β-Si3N4(0001) with 6.0 Cl and 6.0 NH per nm², etch step (*N)2(*NH)SiCl + HF(g) + H2O(g) → (*N)2(*NH)SiF + HCl(g) + H2O(g) (HF replacing Cl, with H2O as the proton's relay), 1.50 nm² cell; r2SCAN+rVV10; length of the new Si-F bond in the product 1.60 Å
Si(100)-(2×1), with one F on each dimer atom, etch step F(g) → F (on the site's own Si), with the surface's Ge-Si (the named bond) parted (the first reaction of F• near the Si-Ge back bond of (*Ge)2(*SiF)SiF; Ge in place of two of the site's Si neighbours), 1.18 nm² cell; r2SCAN+rVV10 (remark: its electronic state is in doubt); length of the new Si-F bond in the product 1.59 Å